Calculated properties

| crystal | space group | case | method | remark | result | experiment |
|---|---|---|---|---|---|---|
| tetragonal ordered W0.75Mo0.25O3 | No. 75 | (001) plane strained biaxially by +0.75% | MACE-MPA-0 (machine-learned potential) | - | lowest optical phonon at the zone centre (negative if imaginary) -128.3 cm⁻¹ | - |
| monoclinic Y6ScAlN8 (yttrium scandium aluminum nitride) | No. 12 | -2% [001] uniaxial strain | GGA-PBEsol | - | longest distance from Al to its first shell of neighbours 2.251 Å; mean transverse strain 0.492 % | - |
| hexagonal ZnIn2SiO6 | No. 187 | - | r²SCAN | doubtful | lattice constant c 11.95 Å | - |
| beta-lithium aluminide | No. 227 | (111) plane strained biaxially by +2% | r²SCAN | - | volume 16.6 Å³ per atom | - |
| LaMnAl2 | P4/mmm | - | LAK | - | net moment 0.80 μB per atom | - |
| orthorhombic TaNbSe5 (tantalum niobium selenide) | No. 31 | - | GGA-PBE | - | volume 37.1 Å³ per atom | - |
| fluorite-type SrCl2 | Fm-3m | started as fluorite | GGA-PBEsol | - | mean electronic relative permittivity 3.017; long-wavelength refractive index (mean over directions) 1.737; birefringence (extraordinary less ordinary index) 0.000 | electronic permittivity = 2.72 (fluorite), refractive index = 1.6 |
| rhombohedral Zn3InAlO6 (zinc indium aluminum oxide) | No. 160 | (0001) plane strained biaxially by -0.5% | PET-OMat-S (machine-learned potential) | - | volume 11.9 Å³ per atom | - |